DFT results

Within r2SCAN, ScZr2Ti2 (space group P4/mbm) is found to have a mean atoms-in-molecules (AIM) charge on Sc of 1.30 e, a mean atoms-in-molecules (AIM) charge on Zr of 0.00 e and a mean atoms-in-molecules (AIM) charge on Ti of -0.65 e.

AlBi3Te6 (space group Cmc21) was studied in r2SCAN+rVV10, where its mean atoms-in-molecules (AIM) charge on Bi equals 0.85 e, its mean atoms-in-molecules (AIM) charge on Al equals 1.97 e and its mean atoms-in-molecules (AIM) charge on Te equals -0.75 e.

AlPd3Li (space group Cmcm) was studied in r2SCAN, where its mean atoms-in-molecules (AIM) charge on Li equals 0.84 e, its mean atoms-in-molecules (AIM) charge on Pd equals -0.90 e and its mean atoms-in-molecules (AIM) charge on Al equals 1.87 e.

Within r2SCAN+rVV10, C16H20FeLiN (space group P-1) is found to have a mean atoms-in-molecules (AIM) charge on Li of 0.87 e, a mean atoms-in-molecules (AIM) charge on Fe of 0.80 e, a mean atoms-in-molecules (AIM) charge on C of -0.07 e, a mean atoms-in-molecules (AIM) charge on N of -1.11 e and a mean atoms-in-molecules (AIM) charge on H of 0.02 e.

PtIrRh (space group P4/nmm) was studied in r2SCAN, where its mean atoms-in-molecules (AIM) charge on Rh equals 0.15 e, its mean atoms-in-molecules (AIM) charge on Ir equals -0.03 e and its mean atoms-in-molecules (AIM) charge on Pt equals -0.13 e.

AgSb6Te10 (space group R-3m) was studied in r2SCAN+rVV10, where its mean atoms-in-molecules (AIM) charge on Ag equals 0.20 e, its mean atoms-in-molecules (AIM) charge on Sb equals 0.59 e and its mean atoms-in-molecules (AIM) charge on Te equals -0.38 e.

Cs2KCeF6 (space group Fm-3m) was studied in r2SCAN+U, where its mean atoms-in-molecules (AIM) charge on Cs equals 0.92 e, its mean atoms-in-molecules (AIM) charge on K equals 0.88 e, its mean atoms-in-molecules (AIM) charge on Ce equals 2.27 e and its mean atoms-in-molecules (AIM) charge on F equals -0.83 e.

C7H10Cl2F6N3O4P3 (space group P21) was studied in r2SCAN+rVV10, where its mean atoms-in-molecules (AIM) charge on F equals -0.66 e.

Cr4InAgTe8 (space group F-43m) was studied in r2SCAN+rVV10, where its mean atoms-in-molecules (AIM) charge on Ag equals 0.14 e, its mean atoms-in-molecules (AIM) charge on In equals 0.81 e, its mean atoms-in-molecules (AIM) charge on Cr equals 1.03 e and its mean atoms-in-molecules (AIM) charge on Te equals -0.63 e.

Na2SrAl4Si4O16 (space group Iba2) was studied in r2SCAN, where its mean atoms-in-molecules (AIM) charge on Na equals 0.89 e, its mean atoms-in-molecules (AIM) charge on Sr equals 1.71 e, its mean atoms-in-molecules (AIM) charge on Al equals 2.58 e, its mean atoms-in-molecules (AIM) charge on Si equals 3.33 e and its mean atoms-in-molecules (AIM) charge on O equals -1.70 e.

Within r2SCAN, In3Pd4Zr2 (space group P-3m1) is found to have a mean atoms-in-molecules (AIM) charge on Zr of 1.63 e, a mean atoms-in-molecules (AIM) charge on Pd of -0.95 e and a mean atoms-in-molecules (AIM) charge on In of 0.18 e.

Within r2SCAN, Ba2Ca3Al3Ge4 (space group P-62m) is found to have a mean atoms-in-molecules (AIM) charge on Ba of 1.20 e, a mean atoms-in-molecules (AIM) charge on Ca of 1.36 e, a mean atoms-in-molecules (AIM) charge on Al of 0.81 e and a mean atoms-in-molecules (AIM) charge on Ge of -2.22 e.

AuCu3-type UGe3 was studied in r2SCAN, where its mean atoms-in-molecules (AIM) charge on U equals 1.36 e and its mean atoms-in-molecules (AIM) charge on Ge equals -0.45 e.

Within r2SCAN+rVV10, PuLiBr6 (space group C2/m) is found to have a mean atoms-in-molecules (AIM) charge on Li of 0.91 e, a mean atoms-in-molecules (AIM) charge on Pu of 2.05 e and a mean atoms-in-molecules (AIM) charge on Br of -0.49 e.

FeCoSbO6 (space group P-31c) was studied in r2SCAN+U, where its mean atoms-in-molecules (AIM) charge on Co equals 1.69 e, its mean atoms-in-molecules (AIM) charge on Fe equals 2.01 e, its mean atoms-in-molecules (AIM) charge on Sb equals 3.07 e and its mean atoms-in-molecules (AIM) charge on O equals -1.13 e.

Within r2SCAN, alpha-hexacelsian (barium aluminum silicate) is found to have a mean atoms-in-molecules (AIM) charge on Ba of 1.71 e, a mean atoms-in-molecules (AIM) charge on Al of 2.58 e, a mean atoms-in-molecules (AIM) charge on Si of 3.33 e and a mean atoms-in-molecules (AIM) charge on O of -1.69 e.